Computed values

Within r2SCAN, Sr₂AuO₃ (Immm) (remark: has imaginary modes; without LO-TO splitting) is found to have a maximum zone-center phonon frequency (no LO-TO splitting) of 538 cm⁻¹.
Within r2SCAN, BaCl₂·H₂O (Pnma) (remark: without LO-TO splitting) is found to have a maximum zone-center phonon frequency (no LO-TO splitting) of 3745 cm⁻¹.
MgAl₂SnO₆ (R3) was studied in r2SCAN (remark: without LO-TO splitting), where its maximum zone-center phonon frequency (no LO-TO splitting) equals 712 cm⁻¹.
PtInF6 (P-1) was studied in r2SCAN (remark: without LO-TO splitting), where its maximum zone-center phonon frequency (no LO-TO splitting) equals 596 cm⁻¹.
Al2WO6 (P42/mnm) was studied in r2SCAN (remark: without LO-TO splitting), where its maximum zone-center phonon frequency (no LO-TO splitting) equals 905 cm⁻¹.
Within r2SCAN+U, Cu₂MnO₅ (P1̄) (remark: without LO-TO splitting) is found to have a maximum zone-center phonon frequency (no LO-TO splitting) of 886 cm⁻¹.
warwickite-type CoFeO(BO₃) was studied in r2SCAN+U (remark: without LO-TO splitting), where its maximum zone-center phonon frequency (no LO-TO splitting) equals 1385 cm⁻¹.
Tb₂Ni₂Al (Immm) was studied in r2SCAN (remark: without LO-TO splitting), where its maximum zone-center phonon frequency (no LO-TO splitting) equals 300 cm⁻¹.